DFT results

According to LAK on r2SCAN geometries, InP:Cd (F-43m, N_Cd = 6.1×10²⁰ cm⁻³, 3.12% of In sites) (neutral dopant repeated periodically, cell clamped at the dopant-free r2SCAN+rVV10 lattice, SO coupling ignored) (remark: not checked against measurements) has a cell volume times rms matrix element of the dopant potential between valence states separated by 0.53 Å⁻¹ and lying 0.23 eV from the band edge of 58 eV Å³.

At the DFT (r2SCAN) level, GaAs:Be (F-43m, N_Be = 8.1×10²⁰ cm⁻³, 3.7% of Ga sites) (neutral dopants in a periodic supercell, undoped r2SCAN lattice parameters, without SOC) (remark: not checked against measurements) shows a cell volume times rms matrix element of the dopant potential between valence states separated by 0.64 Å⁻¹ and lying 0.34 eV from the band edge of 12 eV Å³.

According to DFT (r2SCAN), InP:Be (F-43m, N_Be = 6.1×10²⁰ cm⁻³, 3.12% of In sites) (neutral dopant repeated periodically, cell clamped at the dopant-free r2SCAN+rVV10 lattice, SO coupling ignored) (remark: not checked against measurements) has a cell volume times rms matrix element of the dopant potential between valence states separated by 0.53 Å⁻¹ and lying 0.23 eV from the band edge of 34 eV Å³.

At the LAK on r2SCAN+rVV10 geometries level, 2H-MoS2 (space group P63/mmc) with Nb replacing 2% of the Mo atoms (3.7×10²⁰ cm⁻³) (layered bulk, neutral dopants in a periodic supercell, undoped r2SCAN+rVV10 lattice parameters, without SOC) (remark: not checked against measurements) shows a cell volume times rms matrix element of the dopant potential between valence states separated by 0.46 Å⁻¹ and lying 0.31 eV from the band edge of 110 eV Å³.

According to DFT (r2SCAN), Si3Ge:Ga (P-4m2, 4.17% of Si sites, [Ga] = 1.5×10²¹ cm⁻³) (ordered alloy, periodic array of neutral dopants, site beside 2 Si and 2 Ge, at the undoped r2SCAN lattice, site symmetry mm2, no spin-orbit coupling) (remark: not checked against measurements; another form is close in energy, and other methods may prefer it) has a cell volume times rms matrix element of the dopant potential between valence states separated by 0.81 Å⁻¹ and lying 0.34 eV from the band edge of 100 eV Å³.

According to DFT (r2SCAN), SiGe (F-43m) with Al on 0.926% of the Ge sites (2.2×10²⁰ cm⁻³) (ordered alloy, periodic array of neutral dopants, at the undoped r2SCAN lattice, no spin-orbit coupling) (remark: not checked against measurements) has a cell volume times rms matrix element of the dopant potential between valence states separated by 0.38 Å⁻¹ and lying 0.14 eV from the band edge of 84 eV Å³.

According to LAK on r2SCAN geometries, InAs:Zn (F-43m, N_Zn = 5.6×10²⁰ cm⁻³, 3.12% of In sites) (neutral dopant repeated periodically, cell clamped at the dopant-free r2SCAN+rVV10 lattice, SO coupling ignored) (remark: not checked against measurements) has a cell volume times rms matrix element of the dopant potential between valence states separated by 0.52 Å⁻¹ and lying 0.24 eV from the band edge of 30 eV Å³.

According to DFT (r2SCAN), SiGe:Al (F-43m, N_Al = 7.3×10²⁰ cm⁻³, 3.12% of Si sites) (periodically doped ordered alloy, neutral impurities, r2SCAN cell parameters from before doping, excluding SOC) (remark: not checked against measurements) has a cell volume times rms matrix element of the dopant potential between valence states separated by 0.57 Å⁻¹ and lying 0.34 eV from the band edge of 64 eV Å³.